LDA gives ZrMo2O8 [P-3m1] (remark: doubtful: it includes the strain energy of another functional's geometry) an enthalpy of formation of -2.62 eV per atom.

PW91 predicts that a 2D sheet of BSb has a conduction band minimum below the vacuum level of 4.03 eV.

revPBE gives the L10 ZnPt(110) surface (18.3 Å film) a vacuum work function of 4.54 eV.

LDA gives the chalcopyrite GaCuSe₂(110) surface (4.0 Å film) an ionization potential (IP) of 5.88 eV.